Computed values

When monoclinic AsIn3S3 (space group No. 8) (for T = 300 K) is calculated with r2SCAN+rVV10, the phonon frequency below which 50% of the heat is carried is 33 1/cm and the phonon frequency below which 90% of the heat is carried is 83 1/cm. When La(SO4)Cl (space group P21/c) (at 300 K) is calculated with DFT-r2SCAN, the phonon frequency below which 50% of the heat is carried is 52 1/cm and the phonon frequency below which 90% of the heat is carried is 219 1/cm. We ran DFT-r2SCAN on tetragonal CuInMg2S4 (space group No. 121) (for T = 300 K) and found that its phonon frequency below which 50% of the heat is carried is 41 1/cm and its phonon frequency below which 90% of the heat is carried is 118 1/cm. When monoclinic O6Sr2TaTm (space group No. 14) (for T = 300 K) is calculated with DFT-r2SCAN, the phonon frequency below which 50% of the heat is carried is 60 1/cm and the phonon frequency below which 90% of the heat is carried is 196 1/cm. We ran DFT-r2SCAN on kesterite Ag2Se4SiZn (for T = 300 K) and found that its phonon frequency below which 50% of the heat is carried is 32 1/cm and its phonon frequency below which 90% of the heat is carried is 105 1/cm. We ran r2SCAN+U on monoclinic AsMnO6Pd (space group No. 15) (for T = 600 K) and found that its phonon frequency below which 50% of the heat is carried is 96 1/cm and its phonon frequency below which 90% of the heat is carried is 227 1/cm. When CaO2 (space group Immm) (at 300 K) is calculated with DFT-r2SCAN, the phonon frequency below which 50% of the heat is carried is 127 1/cm and the phonon frequency below which 90% of the heat is carried is 266 1/cm. We ran DFT-r2SCAN on monoclinic Ni3Sn4 (space group No. 12) (for T = 300 K) and found that its phonon frequency below which 50% of the heat is carried is 55 1/cm and its phonon frequency below which 90% of the heat is carried is 122 1/cm. When monoclinic Cl4OsSc4 (space group No. 15) (for T = 300 K) is calculated with DFT-r2SCAN, the phonon frequency below which 50% of the heat is carried is 51 1/cm and the phonon frequency below which 90% of the heat is carried is 144 1/cm. When monoclinic La2Mo3O12 (space group No. 15) (for T = 300 K) is calculated with DFT-r2SCAN, the phonon frequency below which 50% of the heat is carried is 44 1/cm and the phonon frequency below which 90% of the heat is carried is 238 1/cm. When orthorhombic ordered CdTe0.75S0.25 (space group No. 25) (for T = 300 K) is calculated with r2SCAN+rVV10, the phonon frequency below which 50% of the heat is carried is 22 1/cm and the phonon frequency below which 90% of the heat is carried is 59 1/cm. When TiAuAl (space group F-43m) (at 300 K) is calculated with DFT-r2SCAN, the phonon frequency below which 50% of the heat is carried is 59 1/cm and the phonon frequency below which 90% of the heat is carried is 125 1/cm.